Computed values

According to r2SCAN+rVV10, a neutral S atom on Si's site in clean (001) surface of silicon with 2×1 periodicity (2.36 nm² supercell) (remark: this method missed its lab check; the dopant has lost some of that site's bonds; the reference's carrier lies at the surface, so it depends on that one's depth) has an E(layer 6) − E(layer 9) of -0.19 eV.